First-principles data

CuNiS2O8 [P2_1/c]; r2SCAN+U; bulk/shear modulus ratio 1.68; compressional wave velocity 6.00 km s⁻¹; transverse sound velocity 3.45 km s⁻¹; mean acoustic wave velocity 3.84 km s⁻¹; Debye temperature TD 509 K; lower limit of lattice thermal conductivity 1.4 W m⁻¹ K⁻¹
GaY2Se [Cmcm]; r²SCAN; reflectance at a wavelength of 450 nm 33 %; reflectance at a wavelength of 550 nm 39 %; reflectance at a wavelength of 633 nm 42 %; reflectance at a wavelength of 650 nm 43 %
In7Ag2La3 [R-3m]; r²SCAN; volume-normalized absorption cross section of a small nanosphere in water (400–700 nm) 12 μm²/μm³; volume-normalized absorption cross section of a small nanosphere in water (700–1350 nm) 3.7 μm²/μm³
Hf3ScMg2N6 [C2/m]; r²SCAN; EFG tensor eigenvalue Vzz for Mg -0.02 ×10²¹ V/m²; EFG tensor eigenvalue Vzz for Sc 0.23 ×10²¹ V/m²; asymmetry parameter of the electric field gradient at Sc 0.17; absolute value of the nuclear quadrupole coupling constant of scandium 1.23 MHz; position of the highest-frequency peak in the scandium NQR spectrum 0.263 MHz
Ni5YSi2 [Immm]; r²SCAN; L* value 80; color coordinate a* 3; CIELAB yellow-blue coordinate b* 6; C* 6
NbCo6Al5 [Cmmm]; r²SCAN; distance between the nearest cobalt and aluminum atoms 2.48 Å; distance between the nearest niobium and cobalt atoms 2.51 Å
MoWTeSe3 [P3m1]; r2SCAN+rVV10; distance between the nearest molybdenum and selenium atoms 2.54 Å; distance between the nearest tungsten and selenium atoms 2.54 Å; distance between the nearest molybdenum and tellurium atoms 2.69 Å
ZrAsP [Pnma]; r²SCAN; closest As–As contact distance 2.54 Å; distance between the nearest zirconium and phosphorus atoms 2.73 Å
Y11Ag4In9 [Cmmm]; r²SCAN; EFG tensor eigenvalue Vzz for Ag 2.67 ×10²¹ V/m²; asymmetry parameter of the electric field gradient at Ag 0.78
Ga2Rh2MgSc [P-3m1]; r²SCAN; avg. Bader charge (Sc) 1.54 e; avg. Bader charge (Mg) 1.59 e; avg. Bader charge (Rh) -1.45 e; avg. Bader charge (Ga) -0.12 e
Sr2CeThN4 [P2/m]; r²SCAN; volume per atom 18 Å³/atom
LiH2I [Cmcm]; r2SCAN+rVV10; theoretical energy band gap 5.6 eV